Simulation summary

[HISS] monoclinic hafnium dioxide, nearest-neighbor N_O–Hᵢ pair, at the O site with 3 Hf neighbors (average distance 2.08 Å), spin moment 0 μB in the +2 charge state and 1 μB in the +1 charge state (remark: a lower electronic state was found; one charge is never the lowest (negative U); the carrier changes its orbital on the way; one vibration describes it poorly; the host also self-traps holes; such barriers missed their lab check, and real ones can be far lower): classical capture barrier from the configuration-coordinate curves (hole capture at charge +1) = 0.23 eV, Marcus capture barrier (hole capture at charge +1) = 0.10 eV